## aluminum nitride (space group P4₂/mnm), O substitutional on N (ON), defect formation energy minimized over growth conditions
r²SCAN with HSE06 band edges results
remark: further charges may be stable
formation energy in the +1 charge state with the Fermi level at the valence band maximum: -2.77 eV
formation energy in the -1 charge state with the Fermi level at the valence band maximum: 6.85 eV

## La2RuC (space group Immm)
r²SCAN+rVV10 results
enthalpy of formation: -0.21 eV atom⁻¹

## B-tantala, O monovacancy (VO), Wyckoff site 8f, x = 0.11, y = 0.45, z = 0.97
DD-RSH-CAM results
remark: further charges may be stable
full width at half maximum of the emission band at 300 K for hole capture at charge +1: 0.74 eV

## Hg₀.₇₃₃Pd₀.₂₆₇Se (space group F4̄3m), randomly substituted solid solution
r²SCAN+rVV10 results
remark: The cell didn't keep the structure that is given, since its atoms moved up to 1.4 Å from their sites and it was strained by 11%, so its values are those of a distorted form
mean atomic volume: 25.4 Å³ per atom

## Cu₂ZnGe₀.₇₅Sn₀.₂₅S₄ (space group I4̄2m), randomly substituted solid solution
HSE06 results
calculated electronic band gap: 1.50 eV

## (001) AlV₃O₉ surface (space group C2/c), outermost layer a half layer of AlO, subsurface O, from the bulk band edges
r2SCAN results
ionization potential (IP): 8.28 eV

## (001) In₂SbAs surface (space group P4̄m2), outermost layer a half layer of In, subsurface As and, on the other side, outermost layer a half layer of In, subsurface Sb
r²SCAN+rVV10 results
avg. surface energy γ_s: 0.74 J/m²
average tensile surface stress (τ_11 + τ_22)/2: 0.4 N/m

## B1 zirconium mononitride, dilute Nb substitutional on Zr (NbZr)
r2SCAN results
enthalpy of solution at saturation: 0.38 eV
change in volume on solute incorporation: -2.7 Å³ per solute atom